Computed values

DFT-r2SCAN predicts that the (100) surface plane of Fe₂ZnAl [I-4m2] (7.2 Å thin film) has a N(E) within ~0.2 eV of EF of 0.630 states/eV per atom, a spin polarization around the Fermi energy of -43.54 % and a largest on-site spin moment of 2.972 Bohr magnetons. DFT-r2SCAN predicts that the (001) surface of Sc3BiTe2 [Immm] (18.6 Å film) has a N(E) within ~0.2 eV of EF of 0.761 states/eV per atom. TM predicts that the (110) surface of MnRhNiAl [F-43m] (8.3 Å film) has a N(E) within ~0.2 eV of EF of 0.513 states/eV per atom, a spin polarization around the Fermi energy of -15.18 % and a largest on-site spin moment of 3.822 Bohr magnetons. BEEF-vdW predicts that the (11-20) surface plane of Ba₂AgSi [R3m] (9.1 Å thin film) has a N(E) within ~0.2 eV of EF of 0.710 states/eV per atom. DFT-PBEsol predicts that the (11-20) surface plane of Co₃Pt₃Ni [R3m] (4.0 Å thin film) has a N(E) within ~0.2 eV of EF of 1.377 states/eV per atom, a spin polarization around the Fermi energy of -62.99 % and a largest on-site spin moment of 2.114 Bohr magnetons. DFT-r2SCAN predicts that the (10-10) surface plane of ZrPtSi [P6₃mc] (14.6 Å thin film) has a N(E) within ~0.2 eV of EF of 0.425 states/eV per atom. DFT-r2SCAN gives a (100)-cut slab of ZrTiAg (roughly 9 Å in thickness, outermost Ag sites occupied by Cu) a N(E) within ~0.2 eV of EF of 0.870 states/eV per atom, a spin polarization around the Fermi energy of 9.27 % and a largest on-site spin moment of 1.437 Bohr magnetons. DFT-HSE06 predicts that the (010) surface of Ca3Pt4Si2 [C2/m] (8.5 Å film) has a N(E) within ~0.2 eV of EF of 0.383 states/eV per atom. DFT-PBEsol gives the (001) surface plane of Ti₂V₂C₃ [C2/m] (14.8 Å thin film) (remark: doubtful: the cells may be in different spin or electronic states, so their differences needn't come from the stated change) a N(E) within ~0.2 eV of EF of 0.478 states/eV per atom. DFT-PBEsol predicts that the (11-20) surface plane of Rh₂Co₃Ni [P3m1] (7.7 Å thin film) has a N(E) within ~0.2 eV of EF of 1.462 states/eV per atom, a spin polarization around the Fermi energy of -35.54 % and a largest on-site spin moment of 1.979 Bohr magnetons. DFT-r2SCAN gives the (10-10) surface of La3CoGa3Sn2 [P-62m] (12.8 Å film) a N(E) within ~0.2 eV of EF of 0.562 states/eV per atom. DFT-r2SCAN gives a (100) film of PdCu8 (about 12 Å thick ({110} on the underlying cubic axes)) (remark: doubtful) a N(E) within ~0.2 eV of EF of 0.320 states/eV per atom. DFT-PBEsol predicts that the (110) surface plane of L21 ScCu₂Ga (10.8 Å thin film) has a N(E) within ~0.2 eV of EF of 0.501 states/eV per atom. DFT-PBEsol predicts that the (110) surface plane of TiV₂ [I4/mmm] (8.6 Å thin film) has a N(E) within ~0.2 eV of EF of 1.585 states/eV per atom. HISS gives the (10-10) surface plane of La₆ZnBi₂ [P-62m] (22.4 Å thin film) a N(E) within ~0.2 eV of EF of 1.150 states/eV per atom. DFT-PBEsol predicts that the (110) surface plane of Rh₂CoSe₆ [C2/m] (7.2 Å thin film) has a N(E) within ~0.2 eV of EF of 0.749 states/eV per atom. DFT-r2SCAN predicts that an isolated sheet of PtNb₂Te₆ [C2/m] (number of layers: 1) has a N(E) within ~0.2 eV of EF of 0.225 states/eV per atom. DFT-PBEsol predicts that the (10-10) surface plane of Nb₂PtGa₃ [P6₃/mmc] (4.5 Å thin film) has a N(E) within ~0.2 eV of EF of 0.852 states/eV per atom. DFT-HSE06 gives the (110) surface plane of Ti₄TaAl₅ [P2/m] (7.7 Å thin film) a N(E) within ~0.2 eV of EF of 0.515 states/eV per atom. DFT-r2SCAN gives the (010) surface plane of Ti₃Se₄ [C2/m] (6.9 Å thin film) a N(E) within ~0.2 eV of EF of 0.812 states/eV per atom. r2SCAN+D4 gives the (0001) surface plane of HgBi₂ [P-3m1] (10.7 Å thin film) a N(E) within ~0.2 eV of EF of 0.882 states/eV per atom. DFT-PBEsol gives the (110) surface of ScPtSn [F-43m] (9.0 Å film) a N(E) within ~0.2 eV of EF of 0.756 states/eV per atom. DFT-HSE06 gives the (010) surface of La5CoAu2 [Pbam] (18.6 Å film) a N(E) within ~0.2 eV of EF of 0.792 states/eV per atom. HISS gives the (110) surface plane of HfTiTaPd [P4mm] (9.1 Å thin film) a N(E) within ~0.2 eV of EF of 0.717 states/eV per atom.